Calculated properties

PH3 adsorbed on amorphous SiO₂ film surface with an areal OH density of 4.1/nm² (1.45 nm² surface unit cell, gas-phase pressure of 10 Pa) was studied in transition-state theory on optB88-vdW//r2SCAN+rVV10 (remark: not checked against measurements; one patch of a glass that a learned potential made; the slab has a lower form), where its log10 of the equilibrium fractional coverage by the intact molecule, ignoring reactions (250 °C) equals -5.9.
Within transition-state theory on optB88-vdW//r2SCAN+rVV10, tetrakis(dimethylamido)hafnium adsorbed on a full inhibitor layer of iodoethane (bound by EtI → C2H5* + I*; 2.7 per nm²) on clean Cu(111) (1.48 nm² surface unit cell, gas-phase pressure of 10 Pa) (remark: not checked against measurements; with estimated vibrations) is found to have a log10 of the equilibrium fractional coverage by the intact molecule, ignoring reactions (250 °C) of -7.5.
Within transition-state theory on optB88-vdW//r2SCAN+rVV10, HfCl4 adsorbed on a full inhibitor layer of 1,3-dimethylimidazol-2-ylidene (bound by IMe → C5H7N2* + ½ H2; 3.8 per nm²), less one molecule per cell, on clean Ru(0001) (1.57 nm² surface unit cell, gas-phase pressure of 10 Pa) (remark: not checked against measurements; with estimated vibrations) is found to have a log10 of the equilibrium fractional coverage by the intact molecule, ignoring reactions (250 °C) of -4.8.
Within transition-state theory on ωB97M-V//r2SCAN+rVV10, tetrakis(dimethylamido)molybdenum adsorbed on amorphous Al2O3 with 7.2 OH per nm² (1.11 nm² cell, gas at 10 Pa) (remark: not checked against measurements; a lower, reacted state exists; a structure isn't fully relaxed; one patch of a glass that a learned potential made; the slab has a lower form) is found to have a log10 of the equilibrium fractional coverage by the intact molecule, ignoring reactions (250 °C) of -3.5.
Within transition-state theory on optB88-vdW//r2SCAN+rVV10, MoO2Cl2 adsorbed on a full inhibitor layer of ethanol (bound by EtOH + OH* → C2H5O* + H2O; 4.5 per nm²) on hydroxylated ZrO₂(1̄11) in the monoclinic phase, with 4.5 bridging OH/nm² (1.33 nm² surface unit cell, gas-phase pressure of 10 Pa) (remark: not checked against measurements; with estimated vibrations) is found to have a log10 of the equilibrium fractional coverage by the intact molecule, ignoring reactions (400 °C) of -2.5.
Within transition-state theory on rev-vdW-DF2//r2SCAN+rVV10, MoCl5 adsorbed on a full inhibitor layer of hexafluoroacetylacetone (enol) (bound by Hhfac → C5HO2F6* + ½ H2; 2.8 per nm²), less one molecule per cell, on bare TiN(100) surface (1.78 nm² surface unit cell, gas-phase pressure of 10 Pa) (remark: not checked against measurements; its electronic state is in doubt; with estimated vibrations) is found to have a log10 of the equilibrium fractional coverage by the intact molecule, ignoring reactions (400 °C) of 0.0.
Si2Cl6 adsorbed on NH₂/NH-terminated amorphous Si₃N₄ (4.3 NH₂/nm², 4.3 NH/nm²) (1.16 nm² surface unit cell, gas-phase pressure of 10 Pa) was studied in transition-state theory on rev-vdW-DF2//r2SCAN+rVV10 (remark: not checked against measurements; includes a surface proton's move; one patch of a glass that a learned potential made; the slab has a lower form), where its log10 of the equilibrium fractional coverage by the intact molecule, ignoring reactions (250 °C) equals -5.1.
Tetraisopropoxohafnium adsorbed on a full inhibitor layer of acetylacetone (enol) (bound by Hacac → C5H7O2* + ½ H2; 2.7 per nm²), less one molecule per cell, on bare W(110) (1.48 nm² cell, gas at 10 Pa) was studied in transition-state theory on rev-vdW-DF2//r2SCAN+rVV10 (remark: not checked against measurements; with estimated vibrations), where its log10 of the equilibrium fractional coverage by the intact molecule, ignoring reactions (250 °C) equals -9.0.
SiCl4 adsorbed on bare Ge(100), with buckled dimers (p(2×2)) (1.28 nm² cell, gas at 10 Pa) was studied in transition-state theory on optB88-vdW//r2SCAN+rVV10 (remark: not checked against measurements), where its log10 of the equilibrium fractional coverage by the intact molecule, ignoring reactions (250 °C) equals -7.4.
Within transition-state theory on r2SCAN+rVV10, MoO2Cl2 adsorbed on a full inhibitor layer of (dimethylamino)trimethylsilane (bound by SiMe3(NMe2) + H* → SiC3H9* + C2H7N; 3.9 per nm²) on amorphous Ta₂O₅ film surface with an areal OH density of 4.7/nm² (1.27 nm² surface unit cell, gas-phase pressure of 10 Pa) (remark: not checked against measurements; one patch of a glass that a learned potential made; the slab has a lower form; with estimated vibrations) is found to have a log10 of the equilibrium fractional coverage by the intact molecule, ignoring reactions (400 °C) of -10.4.
MoO2Cl2 adsorbed on amorphous WO₃, OH coverage 4.1 nm⁻² (native WOx model) (1.46 nm² surface unit cell, gas-phase pressure of 10 Pa) was studied in transition-state theory on rev-vdW-DF2//r2SCAN+rVV10 (remark: not checked against measurements; one patch of a glass that a learned potential made), where its log10 of the equilibrium fractional coverage by the intact molecule, ignoring reactions (250 °C) equals -8.6.
Within transition-state theory on r2SCAN+rVV10, bis(ethylcyclopentadienyl)ruthenium adsorbed on a full inhibitor layer of 3-hexyne (bound by hexyne + H* → C6H11*; 2.7 per nm²), less one molecule per cell, on amorphous TiO₂ film surface with an areal OH density of 4.1/nm² (1.46 nm² surface unit cell, gas-phase pressure of 10 Pa) (remark: not checked against measurements; one patch of a glass that a learned potential made; with estimated vibrations) is found to have a log10 of the equilibrium fractional coverage by the intact molecule, ignoring reactions (250 °C) of -4.8.
Within transition-state theory on optB88-vdW//r2SCAN+rVV10, B2H6 adsorbed on a-Si₂N₂O with mixed termination (1.7 NH₂ + 3.4 OH + 3.4 NH per nm²) (1.18 nm² surface unit cell, gas-phase pressure of 10 Pa) (remark: not checked against measurements; one patch of a glass that a learned potential made; the slab has a lower form) is found to have a log10 of the equilibrium fractional coverage by the intact molecule, ignoring reactions (250 °C) of -7.0.
Tetrakis(dimethylamido)hafnium adsorbed on a full inhibitor layer of hexanethiol (bound by HexSH + OH* → C6H13S* + H2O; 4.2 per nm²) on amorphous HfO₂ film surface with an areal OH density of 6.7/nm² (1.19 nm² surface unit cell, gas-phase pressure of 10 Pa) was studied in transition-state theory on optB88-vdW//r2SCAN+rVV10 (remark: not checked against measurements; one patch of a glass that a learned potential made; with estimated vibrations), where its log10 of the equilibrium fractional coverage by the intact molecule, ignoring reactions (250 °C) equals -6.3.
MoO2Cl2 adsorbed on a full inhibitor layer of (dimethylamino)trimethylsilane (bound by SiMe3(NMe2) → SiC5H14N* + ½ H2; 2.0 per nm²), less one molecule per cell, on clean Mo(110) (1.54 nm² surface unit cell, gas-phase pressure of 10 Pa) was studied in transition-state theory on r2SCAN+rVV10 (remark: not checked against measurements; with estimated vibrations), where its log10 of the equilibrium fractional coverage by the intact molecule, ignoring reactions (400 °C) equals 0.0.